Crystal; Space group; Theory; Result
hexagonal NaNi2InTe2; P63/mmc; DFT (r2SCAN); "rigidity modulus 21 GPa; elastic modulus 56 GPa"
cubic Ca4Ir6O19; I23; DFT (r2SCAN); V/N 12.9 Å3/atom
trigonal ordered Na0.5Li0.5CdAlF6; P312; r2SCAN+rVV10; "rigidity modulus 32 GPa; elastic modulus 86 GPa"
tetragonal Sr4Mg3; I4/mmm; DFT (r2SCAN); formation energy -0.01 eV per atom